Crystal  Space group  Functional  Shear modulus [GPa]  Young's modulus [GPa]  Lateral contraction ratio ν  Crystallographic density D_x [g/cm^3]  Bulk modulus B [GPa]  Universal anisotropy factor A_U
FeBiLaCaO₆  Pc, monoclinic  r2SCAN+U  60.1  159  0.32  6.69  148  0.18